Computed values

At the HSE06 hybrid DFT level, an O vacancy with added N near the interface of amorphous Al2O3 on amorphous SiO2 (1.2 Å into the amorphous Al2O3 from interface 1) (remark: one site in one model; not checked against measurements) shows a detachment energy of nitrogen as a free atom, with the charge state staying at 0 of 6.20 eV and an E_bind of N (isolated-atom reference, positive = stable against loss of the atom), EF at the amorphous Al2O3 CBM of 9.35 eV. According to optB88-vdW//rev-vdW-DF2, the reaction AlCl2F* → AlClF* + Cl* on Al/Co-terminated CoAl(110) (remark: this method puts whole depositions too far uphill) has a reaction energy relative to isolated adsorbed species, without coadsorbate interactions of -0.16 eV. At the ωB97M-V//r2SCAN+rVV10 with a CCSD(T) cluster correction level, the etch step (*Si)SiH2F + HF(g) → *SiH + SiH2F2(g) (HF breaking the last Si-Si back bond) on Si(111) whose top-layer Si atoms each carry one H (1.15 nm^2 surface supercell) (remark: not checked against measurements) shows a ΔE_ads before reaction (negative if bound) of -0.29 eV, a ΔE (separated reactants → separated products) of -1.32 eV, a reaction energy before product desorption, relative to the separated reactants of -1.43 eV and a product desorption energy of 0.11 eV. At the a collision-limit estimate on ωB97M(2)//PBE0-D3(BJ) level, the gas-phase reaction GeCl(OiPr)3 → Ge(OiPr)3 + Cl (remark: not checked against measurements) shows a common logarithm of an upper bound on the high-pressure-limit rate constant in s⁻¹ at 200 °C of -28.0, a common logarithm of an upper bound on the high-pressure-limit rate constant in s⁻¹ at 300 °C of -20.0 and a common logarithm of an upper bound on the high-pressure-limit rate constant in s⁻¹ at 400 °C of -14.4. At the r2SCAN meta-GGA level, Mg interstitial in amorphous SiBCN with an H content of 8% (defect charge 0, ensemble average over cells) (remark: the glass is a bond-switching model) shows a Bader charge on the magnesium (Mg) atom at the migration transition state of 1.72 e, a total magnetisation at the diffusion saddle point of 0 μB, a Mg nearest-neighbor distance at the top of the migration barrier of 1.96 Å and a strain energy of the amorphous host at the migration saddle point of 2.93 eV. At the ωB97M(2)//PBE0-D3(BJ) level, the gas-phase reaction Ir(acac)(cod) → Ir(cyclo[CH2CH2CHCHCH2CHCHCH])(acac) + H (acac: acetylacetonate, cod: 1,5-cyclooctadiene) (remark: not checked against measurements) shows an enthalpy of reaction at 298 K of 382.6 kJ mol⁻¹. At the rev-vdW-DF2//r2SCAN+rVV10 level, the reaction [C8H18O3P]* + Ru(tmm)(CO)3 → [C8H18O3P]Ru(tmm)(CO)2* + CO (Ru(tmm)(CO)3 = tricarbonyl(trimethylenemethane)ruthenium) at a full inhibitor layer of octylphosphonic acid (bound by OctPO3H2 + OH* → PC8H18O3* + H2O; 0.7 per nm²) on methylated amorphous SiO2 with 2.8 Si-CH3/nm² and 1.4 OH/nm² (model of SiOCH) (simulation cell cross-section 1.45 nm²) (remark: not checked against measurements; one patch of a glass that a learned potential made; the separated products may be too high; the slab may have a lower form) shows a reaction energy between isolated reactants and isolated products of 1.25 eV. According to PBEsol (partly with r2SCAN force constants) + T-matrix and Boltzmann transport, the point defect Si_{Sb} in AlSb in F-43m (-1 charge state, excluding phonon scattering by free carriers) (remark: the same calculation in r2SCAN missed its lab check on dopants that give free carriers; the defect's scattering is probably a little low) has a defect concentration for a 10% reduction in lattice thermal conductivity at 300 K of 1.4e+19 cm⁻³ and a defect concentration for a 50% reduction in lattice thermal conductivity at 300 K of 2.4e+20 cm⁻³.